Relaxed structures from a DFT study of the step O-H* + HfCl4 → O-HfCl3* + HCl on α-cristobalite SiO2(101) with 2.4 OSiMe3 and 2.4 OH per nm²

They can include metastable forms, forms that only their symmetry keeps from distorting, and reference structures, such as a clean host or a free molecule. Many lattices were held, and may come from another functional. Learned potentials proposed many of the starting structures, and made any amorphous part.

A slab (12 C, 48 H, 64 O and 36 Si atoms), relaxed in PBEsol with the first 40 atoms held:
160
Lattice="12.8567 0 0 -2.0524 12.6918 0 0 0 22" pbc="T T F"
H 7.08 2.814 4.75
H 3.353 5.987 4.75
H -0.375 9.16 4.75
H 8.755 12.333 4.75
H 1.73 0.184 5.224
H 10.859 3.357 5.224
H 7.132 6.53 5.224
H 3.405 9.703 5.224
O 5.86 1.102 6.082
Si 6.589 2.542 6.105
O 2.133 4.275 6.082
Si 2.862 5.715 6.105
O 11.262 7.448 6.082
Si -0.866 8.888 6.105
O 7.535 10.621 6.082
Si 8.264 12.061 6.105
O 9.267 0.518 6.524
O 5.539 3.691 6.524
O 1.812 6.864 6.524
O 10.941 10.037 6.524
Si 2.254 0.295 6.593
O 0 2.816 6.648
Si 11.383 3.467 6.593
O 9.129 5.989 6.648
Si 7.656 6.64 6.593
O 5.402 9.162 6.648
Si 3.929 9.813 6.593
O 1.675 12.335 6.648
O 2.383 1.84 7.04
O 11.512 5.013 7.04
O 7.785 8.186 7.04
O 4.058 11.358 7.04
Si 5.232 0.017 7.095
Si 1.505 3.19 7.095
Si 10.634 6.363 7.095
Si 6.907 9.536 7.095
O 7.806 2.577 7.164
O 4.078 5.75 7.164
O 0.351 8.923 7.164
O 9.481 12.096 7.164
Si 9.106 1.721 7.6
O 10.418 2.672 7.638
Si 5.379 4.89 7.612
O 6.69 5.846 7.637
Si 1.651 8.068 7.604
O 2.965 9.017 7.637
Si 10.781 11.233 7.619
O -0.766 12.192 7.637
O 5.289 0.636 8.6
O 1.52 3.798 8.615
O 10.678 6.994 8.595
O 6.939 10.15 8.609
O 8.868 1.124 9.086
O 5.173 4.299 9.111
O 1.417 7.491 9.099
O 10.582 10.643 9.12
O 9.624 5.06 10.011
O 5.895 8.219 10.04
O 2.138 11.402 10.008
Si 4.857 0.188 10.098
O 0.496 1.883 10.089
Si 1.131 3.375 10.138
Si 10.262 6.551 10.1
Si 6.524 9.713 10.119
O 11.1 0.56 10.404
O 3.64 6.928 10.42
Si 9.602 1.162 10.53
O 7.379 3.759 10.5
Si 2.142 7.533 10.55
Si 5.864 4.328 10.583
O -0.098 10.091 10.553
Si -1.611 10.672 10.609
O 3.738 1.214 10.673
O 9.138 7.562 10.691
O 5.406 10.721 10.734
O 0.026 4.383 10.779
O 6.128 0.245 11.104
Si 12.543 0.882 11.085
O 9.707 2.671 11.13
O 2.431 3.447 11.107
Si 8.875 4.064 11.059
O 11.549 6.618 11.08
Si 5.1 7.232 11.061
O 7.793 9.775 11.125
Si 1.399 10.431 11.09
O 5.921 5.837 11.196
O 2.233 9.036 11.172
O -1.541 12.183 11.212
O 8.746 0.247 11.548
Si 3.646 2.512 11.649
O 5.016 3.386 11.591
O 1.301 6.605 11.568
O 10.372 9.743 11.611
Si -0.071 5.744 11.671
Si 9.014 8.854 11.676
Si 5.331 12.063 11.656
O 12.404 1.482 12.595
O 8.893 4.649 12.579
O 5.008 7.845 12.57
O 1.426 11.071 12.59
H 12.006 2.366 12.678
H 4.624 8.735 12.658
H 1.097 11.981 12.694
H 8.422 5.482 12.752
O 3.389 1.986 13.155
O -0.295 5.406 13.238
O 8.747 8.351 13.18
O 5.15 11.68 13.217
H 0.086 8.53 13.364
H 7.696 2.157 13.608
H 11.217 8.236 13.71
H 5.981 1.723 13.844
C -0.621 8.142 14.118
H 9.921 0.252 14.181
H 3.91 4.922 14.155
H 6.406 9.902 14.221
C 6.987 1.656 14.291
H 0.917 3.636 14.258
H 6.926 6.016 14.298
H 2.298 6.783 14.421
Si -0.155 6.403 14.591
Si 5.446 12.582 14.61
Si 3.152 2.598 14.703
H 5.259 3.889 14.698
Si 8.128 8.148 14.717
H 0.781 1.942 14.792
C 4.198 4.136 14.873
H 8.591 5.655 14.871
H 5.677 8.42 14.883
C 1.331 2.885 14.95
C 7.736 6.342 14.977
H -0.544 8.807 14.996
C 6.543 9.096 14.959
C 7.267 12.577 15.029
H 6.985 2.23 15.235
C 1.602 6.454 15.211
H 7.644 11.583 15.317
H 1.95 5.485 15.599
H 10.547 5.597 15.565
H 3.375 11.692 15.66
H 3.202 0.339 15.756
H 9.691 9.786 15.758
H 9.493 0.57 15.879
H 4.787 1.148 15.914
C 3.699 1.308 15.93
H 4.112 4.564 15.887
C 11.599 5.639 15.887
H 1.141 3.223 15.985
H 7.345 6.222 16.003
H 1.662 7.189 16.034
H 10.294 8.122 15.98
C 9.387 8.745 15.959
H 6.544 9.55 15.965
C 4.434 11.778 15.954
H 11.927 4.606 16.098
H 4.806 10.764 16.167
H 11.647 6.208 16.832
H 3.424 1.644 16.946
H 4.483 12.363 16.889
H 8.93 8.715 16.964

A slab (12 C, 3 Cl, 47 H, 1 Hf, 64 O and 36 Si atoms), relaxed in r2SCAN+rVV10 with the first 40 atoms held:
163
Lattice="12.8567 0 0 -2.0524 12.6918 0 0 0 22" pbc="T T F"
H 7.08 2.814 4.75
H 3.353 5.987 4.75
H -0.375 9.16 4.75
H 8.755 12.333 4.75
H 1.73 0.184 5.224
H 10.859 3.357 5.224
H 7.132 6.53 5.224
H 3.405 9.703 5.224
O 5.86 1.102 6.082
Si 6.589 2.542 6.105
O 2.133 4.275 6.082
Si 2.862 5.715 6.105
O 11.262 7.448 6.082
Si -0.866 8.888 6.105
O 7.535 10.621 6.082
Si 8.264 12.061 6.105
O 9.267 0.518 6.524
O 5.539 3.691 6.524
O 1.812 6.864 6.524
O 10.941 10.037 6.524
Si 2.254 0.295 6.593
O 0 2.816 6.648
Si 11.383 3.467 6.593
O 9.129 5.989 6.648
Si 7.656 6.64 6.593
O 5.402 9.162 6.648
Si 3.929 9.813 6.593
O 1.675 12.335 6.648
O 2.383 1.84 7.04
O 11.512 5.013 7.04
O 7.785 8.186 7.04
O 4.058 11.358 7.04
Si 5.232 0.017 7.095
Si 1.505 3.19 7.095
Si 10.634 6.363 7.095
Si 6.907 9.536 7.095
O 7.806 2.577 7.164
O 4.078 5.75 7.164
O 0.351 8.923 7.164
O 9.481 12.096 7.164
Si 9.106 1.722 7.589
O 10.412 2.673 7.617
Si 5.378 4.895 7.59
O 6.683 5.847 7.617
Si 1.648 8.066 7.589
O 2.955 9.018 7.618
Si 10.778 11.234 7.599
O -0.775 12.192 7.62
O 5.252 0.637 8.592
O 1.515 3.802 8.601
O 10.692 6.998 8.582
O 6.928 10.168 8.59
O 8.917 1.116 9.068
O 5.187 4.294 9.072
O 1.438 7.454 9.064
O 10.579 10.614 9.078
O 9.755 5.006 9.982
O 5.941 8.184 9.963
O 2.146 11.384 9.986
Si 4.868 0.158 10.089
O 0.589 1.872 10.099
Si 1.193 3.374 10.129
Si 10.333 6.513 10.08
Si 6.551 9.676 10.084
O 3.689 6.903 10.347
O 11.15 0.599 10.421
O 7.456 3.805 10.371
Si 9.628 1.138 10.516
Si 5.935 4.315 10.502
Si 2.196 7.494 10.489
O -0.078 10.04 10.463
Si -1.589 10.606 10.541
O 9.193 7.475 10.701
O 3.778 1.153 10.751
O 0.113 4.359 10.813
O 5.444 10.638 10.768
O 6.184 0.189 11.018
Si 12.622 0.847 11.029
O 2.54 3.443 11.017
Si 8.928 4.052 11.001
O 11.639 6.598 11.022
Si 5.147 7.202 10.979
O 7.85 9.711 11.032
Si 1.411 10.367 11.013
O 9.674 2.63 11.134
O 5.95 5.809 11.132
O 2.279 9.005 11.06
O -1.507 12.123 11.12
O 8.786 0.162 11.472
O 5.137 3.313 11.476
O 1.378 6.576 11.522
O 10.405 9.677 11.535
Si 3.734 2.522 11.606
Si 9.044 8.802 11.626
Si 5.36 12.018 11.62
Si 0 5.741 11.654
O 12.544 1.435 12.549
O 8.89 4.691 12.489
O 5.063 7.841 12.468
O 1.411 10.935 12.528
H 8.484 5.558 12.598
H 4.744 8.747 12.553
H 0.829 11.659 12.78
H 6.562 2.078 13.132
O 8.727 8.331 13.121
H -0.082 8.548 13.148
O 3.476 2.194 13.165
H 3.326 5.366 13.151
O -0.226 5.481 13.223
O 5.125 11.698 13.176
H 4.929 4.757 13.587
H 11.087 8.238 13.567
H 8.231 1.828 13.661
Cl 8.757 11.678 13.772
H 0.779 3.36 13.943
C -0.75 8.207 13.947
C 7.182 1.742 13.969
C 3.906 4.893 13.95
H 6.848 6.054 14.096
H 6.428 9.98 14.197
H 4.341 0.158 14.317
Hf 12.284 0.679 14.285
Si 3.239 3.233 14.449
Si -0.225 6.525 14.53
H 2.176 7.144 14.521
Si 4.769 12.678 14.489
Si 8.063 8.131 14.632
H 5.629 8.501 14.74
H 7.043 2.449 14.792
C 1.406 3.135 14.808
H 3.948 5.59 14.789
H 8.426 5.628 14.795
C 7.599 6.339 14.842
H -0.673 8.94 14.756
H 2.822 11.239 14.808
C 6.514 9.127 14.871
C 3.005 12.31 14.939
Cl -0.754 12.175 15.034
H 1.282 2.096 15.151
C 1.47 6.761 15.263
H 10.498 5.622 15.413
H 1.081 3.762 15.64
H 1.897 5.868 15.719
H 6.884 12.175 15.739
Cl 11.079 1.975 15.797
C 11.515 5.742 15.792
H 7.123 6.222 15.823
H 9.613 9.697 15.758
H 5.158 2.499 15.871
H 10.216 8.043 15.892
C 9.315 8.655 15.904
H 6.506 9.517 15.892
C 4.085 2.651 15.995
H 11.88 4.744 16.049
H 1.38 7.52 16.049
C 5.822 12.278 15.969
H 2.809 12.561 15.985
H 3.647 1.723 16.371
H 5.486 11.369 16.473
H 7.77 0.414 16.68
H 11.471 6.327 16.716
H 3.945 3.42 16.763
H 8.867 8.572 16.9

A slab (12 C, 3 Cl, 47 H, 1 Hf, 64 O and 36 Si atoms), relaxed in rev-vdW-DF2 with the first 40 atoms held:
163
Lattice="12.8567 0 0 -2.0524 12.6918 0 0 0 22" pbc="T T F"
H 7.08 2.814 4.75
H 3.353 5.987 4.75
H -0.375 9.16 4.75
H 8.755 12.333 4.75
H 1.73 0.184 5.224
H 10.859 3.357 5.224
H 7.132 6.53 5.224
H 3.405 9.703 5.224
O 5.86 1.102 6.082
Si 6.589 2.542 6.105
O 2.133 4.275 6.082
Si 2.862 5.715 6.105
O 11.262 7.448 6.082
Si -0.866 8.888 6.105
O 7.535 10.621 6.082
Si 8.264 12.061 6.105
O 9.267 0.518 6.524
O 5.539 3.691 6.524
O 1.812 6.864 6.524
O 10.941 10.037 6.524
Si 2.254 0.295 6.593
O 0 2.816 6.648
Si 11.383 3.467 6.593
O 9.129 5.989 6.648
Si 7.656 6.64 6.593
O 5.402 9.162 6.648
Si 3.929 9.813 6.593
O 1.675 12.335 6.648
O 2.383 1.84 7.04
O 11.512 5.013 7.04
O 7.785 8.186 7.04
O 4.058 11.358 7.04
Si 5.232 0.017 7.095
Si 1.505 3.19 7.095
Si 10.634 6.363 7.095
Si 6.907 9.536 7.095
O 7.806 2.577 7.164
O 4.078 5.75 7.164
O 0.351 8.923 7.164
O 9.481 12.096 7.164
Si 9.108 1.717 7.61
O 10.422 2.673 7.648
Si 5.38 4.89 7.611
O 6.693 5.847 7.648
Si 1.648 8.061 7.61
O 2.965 9.017 7.649
Si 10.778 11.229 7.621
O -0.766 12.192 7.652
O 5.253 0.648 8.605
O 1.513 3.808 8.616
O 10.696 7.012 8.592
O 6.934 10.181 8.602
O 8.904 1.094 9.094
O 5.176 4.272 9.098
O 1.415 7.434 9.089
O 10.559 10.595 9.105
O 9.763 4.996 9.991
O 5.926 8.177 9.955
O 2.126 11.381 9.997
Si 4.848 0.169 10.11
O 0.586 1.865 10.131
Si 10.322 6.523 10.098
Si 6.53 9.683 10.1
Si 1.179 3.385 10.156
O 3.686 6.844 10.348
O 11.157 0.54 10.445
O 7.467 3.759 10.391
Si 9.634 1.113 10.548
Si 5.944 4.295 10.532
Si 2.196 7.472 10.514
O -0.082 9.975 10.484
Si -1.593 10.576 10.575
O 9.146 7.472 10.709
O 3.733 1.163 10.765
O 0.072 4.368 10.836
O 5.395 10.643 10.774
Si 8.945 4.037 11.03
Si 5.144 7.187 10.991
Si 1.41 10.347 11.039
O 6.156 0.219 11.071
Si 12.63 0.824 11.072
O 2.524 3.48 11.07
O 11.616 6.635 11.074
O 2.321 8.996 11.083
O 7.812 9.726 11.093
O 9.717 2.614 11.171
O 5.985 5.803 11.164
O -1.467 12.101 11.163
O 8.78 0.153 11.528
O 5.139 3.305 11.534
O 1.375 6.578 11.582
O 10.385 9.665 11.592
Si 3.713 2.528 11.654
Si -0.024 5.749 11.705
Si 9.008 8.788 11.674
Si 5.333 12.016 11.664
O 8.901 4.684 12.528
O 5.033 7.844 12.483
H 4.66 8.743 12.544
O 12.533 1.405 12.607
H 8.503 5.567 12.622
O 1.397 10.915 12.568
H 0.783 11.631 12.807
H 6.515 2.097 13.25
O 3.461 2.186 13.224
H 3.289 5.392 13.213
O 8.695 8.284 13.173
O 5.098 11.674 13.228
O -0.249 5.482 13.287
H -0.074 8.595 13.268
H 4.917 4.789 13.624
H 11.07 8.268 13.635
H 8.214 1.819 13.717
Cl 8.704 11.646 13.836
H 0.758 3.393 14.044
C 3.891 4.916 14.005
C -0.77 8.23 14.043
C 7.168 1.735 14.06
H 6.846 5.96 14.202
Hf 12.235 0.65 14.35
H 6.349 9.929 14.268
H 4.309 0.11 14.395
Si 3.236 3.244 14.518
Si -0.248 6.532 14.613
H 2.167 7.174 14.625
Si 4.752 12.656 14.567
Si 8.021 8.092 14.702
H 5.563 8.407 14.758
H 7.063 2.424 14.914
C 1.4 3.136 14.9
H 3.94 5.61 14.857
H 8.457 5.588 14.885
C 7.604 6.28 14.938
H -0.714 8.947 14.881
C 6.436 9.054 14.927
H 2.81 11.19 14.909
C 2.983 12.273 15.028
Cl -0.819 12.143 15.149
H 1.267 2.081 15.217
C 1.451 6.778 15.363
H 10.474 5.572 15.482
Cl 11.018 1.976 15.839
H 1.095 3.75 15.761
H 1.883 5.882 15.829
H 9.519 9.729 15.841
H 6.892 12.176 15.822
H 5.199 2.586 15.947
C 11.489 5.73 15.876
H 7.144 6.164 15.937
H 10.177 8.083 16.002
C 9.251 8.671 15.99
H 6.4 9.416 15.968
C 4.112 2.687 16.071
C 5.82 12.246 16.05
H 2.787 12.535 16.08
H 11.883 4.741 16.16
H 1.339 7.542 16.155
H 3.712 1.737 16.458
H 5.501 11.315 16.542
H 7.739 0.376 16.778
H 3.935 3.461 16.84
H 11.417 6.338 16.793
H 8.78 8.58 16.985

A slab (12 C, 3 Cl, 47 H, 1 Hf, 64 O and 36 Si atoms), relaxed in PBEsol with the first 40 atoms held:
163
Lattice="12.8567 0 0 -2.0524 12.6918 0 0 0 22" pbc="T T F"
H 7.08 2.814 4.75
H 3.353 5.987 4.75
H -0.375 9.16 4.75
H 8.755 12.333 4.75
H 1.73 0.184 5.224
H 10.859 3.357 5.224
H 7.132 6.53 5.224
H 3.405 9.703 5.224
O 5.86 1.102 6.082
Si 6.589 2.542 6.105
O 2.133 4.275 6.082
Si 2.862 5.715 6.105
O 11.262 7.448 6.082
Si -0.866 8.888 6.105
O 7.535 10.621 6.082
Si 8.264 12.061 6.105
O 9.267 0.518 6.524
O 5.539 3.691 6.524
O 1.812 6.864 6.524
O 10.941 10.037 6.524
Si 2.254 0.295 6.593
O 0 2.816 6.648
Si 11.383 3.467 6.593
O 9.129 5.989 6.648
Si 7.656 6.64 6.593
O 5.402 9.162 6.648
Si 3.929 9.813 6.593
O 1.675 12.335 6.648
O 2.383 1.84 7.04
O 11.512 5.013 7.04
O 7.785 8.186 7.04
O 4.058 11.358 7.04
Si 5.232 0.017 7.095
Si 1.505 3.19 7.095
Si 10.634 6.363 7.095
Si 6.907 9.536 7.095
O 7.806 2.577 7.164
O 4.078 5.75 7.164
O 0.351 8.923 7.164
O 9.481 12.096 7.164
Si 9.109 1.719 7.606
O 10.419 2.674 7.637
Si 5.38 4.893 7.606
O 6.691 5.847 7.636
Si 1.649 8.064 7.602
O 2.962 9.017 7.638
Si 10.78 11.232 7.613
O -0.768 12.194 7.64
O 5.259 0.635 8.605
O 1.51 3.788 8.618
O 10.698 6.996 8.595
O 6.935 10.172 8.602
O 8.92 1.116 9.097
O 5.177 4.299 9.101
O 1.412 7.453 9.083
O 10.567 10.616 9.102
O 9.786 4.993 10.016
O 5.937 8.182 9.967
O 2.131 11.4 10.026
Si 4.871 0.174 10.116
Si 10.345 6.515 10.106
Si 6.552 9.679 10.104
O 0.605 1.876 10.187
Si 1.203 3.387 10.165
O 3.68 6.888 10.328
O 7.461 3.831 10.385
O 11.156 0.606 10.474
Si 5.934 4.336 10.538
Si 2.192 7.502 10.505
O -0.082 10.022 10.482
Si 9.625 1.142 10.559
Si -1.595 10.602 10.572
O 9.183 7.465 10.728
O 3.781 1.186 10.77
O 0.115 4.381 10.845
O 5.433 10.638 10.794
O 2.561 3.491 11.05
Si 8.929 4.068 11.047
Si 5.124 7.219 10.996
O 6.187 0.206 11.059
Si 12.625 0.847 11.112
O 11.644 6.627 11.07
O 2.306 9.018 11.077
O 7.845 9.71 11.075
Si 1.403 10.369 11.053
O 9.661 2.632 11.2
O 5.943 5.83 11.188
O -1.497 12.116 11.177
O 8.795 0.155 11.529
O 5.159 3.332 11.545
O 1.39 6.602 11.579
O 10.406 9.671 11.584
Si 3.741 2.547 11.651
Si 0.006 5.759 11.708
Si 9.04 8.789 11.672
Si 5.356 12.015 11.67
O 8.879 4.711 12.54
O 4.989 7.887 12.476
H 4.675 8.81 12.501
H 8.5 5.603 12.632
O 1.388 10.904 12.588
O 12.537 1.405 12.65
H 0.754 11.591 12.854
O 3.469 2.197 13.213
O 8.736 8.309 13.176
O 5.113 11.671 13.229
H 6.465 2.095 13.348
H 3.188 5.396 13.279
O -0.211 5.477 13.284
H 0.016 8.581 13.366
H 4.84 4.818 13.634
H 11.135 8.269 13.636
H 8.184 1.799 13.719
Cl 8.775 11.685 13.95
H 0.752 3.266 14.033
C 3.82 4.913 14.044
C 7.157 1.706 14.113
C -0.724 8.203 14.094
H 6.845 6.012 14.222
H 4.328 0.11 14.416
Hf 12.316 0.681 14.41
H 6.489 10.034 14.411
Si 3.221 3.22 14.522
Si -0.255 6.487 14.634
H 5.647 8.469 14.577
Si 4.76 12.622 14.581
Si 8.08 8.107 14.706
H 8.471 5.592 14.84
H 2.155 7.109 14.801
C 1.391 3.044 14.905
H 3.873 5.585 14.914
C 7.639 6.306 14.932
C 6.503 9.064 14.931
H 2.803 11.165 14.879
H 7.1 2.367 14.995
H -0.703 8.893 14.955
C 2.995 12.24 15.033
H 1.332 1.982 15.236
Cl -0.75 12.14 15.155
H 10.402 5.602 15.411
C 1.404 6.664 15.473
H 1.045 3.651 15.756
C 11.422 5.67 15.821
H 9.642 9.698 15.81
H 6.907 12.195 15.825
H 5.206 2.551 15.886
H 1.809 5.728 15.883
H 7.215 6.189 15.947
Cl 11.139 1.936 15.974
C 4.12 2.634 16.043
H 11.753 4.639 16.035
H 10.221 8.02 16.001
C 9.325 8.656 15.982
H 6.37 9.257 16.01
C 5.828 12.185 16.046
H 2.805 12.474 16.094
H 1.259 7.363 16.317
H 3.742 1.661 16.396
H 5.565 11.206 16.474
H 7.691 0.26 16.82
H 3.95 3.375 16.846
H 11.375 6.213 16.78
H 8.851 8.607 16.978
